DFT results

Compound & Space group & Theory & Single-crystal elastic constant C44 [GPa] & Voigt-Reuss-Hill Poisson ratio ν$_{VRH}$ & Longitudinal sound velocity v$_{l}$ (polycrystalline) [km/s] & Speed of sound (shear waves, polycrystal) [km/s] & Debye temperature from elastic wave velocities [K] \\
\hline
Nb4W2CoAl & R-3m & MACE-MPA-0 (machine-learned potential) & 55.25 & 0.368 & 5.192 & 2.373 & 314.8 \\